- Hf2Sb (space group I4/mmm): DFT-PBEsol rigidity modulus 31 GPa, E 86 GPa